r²SCAN+rVV10 predicts that the band of the Si-O stretch of OH bonded to Si (mixed with the motion of the slab's own bonds; the higher in wavenumber of 2 such; 2 modes per cell) at the reacting site before the step O-HfCl3* + MeNH2 → O-HfCl2(NHMe)* + HCl (earlier: HfCl4 binds at O-H and loses Cl as HCl) on hydroxylated α-cristobalite SiO2(101) (single silanols, 4.9 OH/nm²) (computational cell 1.6 nm² in area) (remark: such values missed their lab check in r2SCAN+rVV10) has a minimum harmonic wavenumber among the band's modes of 967 cm-1, a highest harmonic frequency in the band of 988 cm-1, a harmonic frequency (E ⊥ surface) of 973 cm-1 and a harmonic vibrational wavenumber for polarisation in the surface plane of 984 cm-1.